Simulation summary

One impact of a neutral 35 eV Ar atom on rearranged amorphous Si₃N₄ with F and NH (incident along the surface normal, on a trajectory passing 1.77 Å from the H atom 0.7 Å above the top and 1.30 Å from the N atom at the top, substrate at 0 K, depth measured down from the topmost host atom, negative above it) was studied in r²SCAN molecular dynamics (remark: one trajectory, not a mean; a learned potential made the glass), where its PE gain (t = 1 fs) equals 0.00 eV, its PE gain (t = 6 fs) equals 0.17 eV, its PE gain (t = 11 fs) equals 1.32 eV, its PE gain (t = 16.3 fs) equals 5.27 eV, its PE gain (t = 22.1 fs) equals 10.02 eV and its PE gain (t = 29.1 fs) equals 15.92 eV.